Simulation summary

| Compound | Symmetry | Functional | Remark | Enthalpy of mixing ΔH_mix from the P2/m end members Pb8Se3Te5 and Pb8Se3S5 [meV/atom] |
|---|---|---|---|---|
| Pb8Se3Te2S3 | P2/m | LDA | doubtful: it includes the strain energy of another functional's geometry | 33.51 |